[r²SCAN on HSE06 geometries] 4H-SiC in P63mc, Si on C's site next to Ti on Si's site, 4H polytype, charge +1, spin 1/2, on the quasi-cubic site of C and the quasi-cubic site of Si, about C3v symmetry, nucleus: Ti with 4 C at 1.97 to 2.16 Å and 4 Si at 2.49 to 2.57 Å, part of the defect, 2.49 Å from the atom with the most spin (remark: transition-metal guests' couplings missed their lab check; the orbital term is left out, and may be large; in a test radical the isotropic part was over 25% off the all-electron value): A_dip(⁴⁷Ti) (A∥ = A_iso + 2A_dip) = -6.04 MHz
[PBEsol on HSE06 geometries] HfZrO4 in Pc, complex of a hydrogen interstitial and a titanium-for-hafnium substitution, polar orthorhombic phase, Hf and Zr in alternate (001) planes, charge 0, spin 1/2, about C1 symmetry, nucleus: Ti with 7 O at 2.08 to 2.36 Å and 1 H at 2.30 Å, part of the defect and with the most spin (remark: transition-metal guests' couplings missed their lab check; the orbital term is left out, and may be large): A_dip(⁴⁷Ti) (A∥ = A_iso + 2A_dip) = 15.4 MHz